First-principles data

## N6Nb4VZr (P3m1), P = 4 GPa
PBEsol results
ΔV/V: -1.212 %

## ordered GaP0.25As0.75 (P3m1), P = 3 GPa
PBE results
ΔV/V: -4.140 %

## C5Nb2Si3 (R3m), P = 2 GPa
PBEsol results
ΔV/V: -0.948 %

## yttrium orthotantalate (P-4m2), P = 3 GPa
PBEsol results
ΔV/V: -1.530 %

## ordered K0.5Cs0.5Cl0.5I0.5 (P4/mmm), P = 2 GPa
PBEsol results
ΔV/V: -11.44 %

## Al4C2Ge (R3m), at 2 GPa
PBE results
ΔV/V: -2.028 %

## zinc tin trioxide (R32), P = 2.5 GPa
PBEsol results
ΔV/V: -1.409 %

## Al2BaO6Sn (R32), P = 4.5 GPa
PBE results
ΔV/V: -2.994 %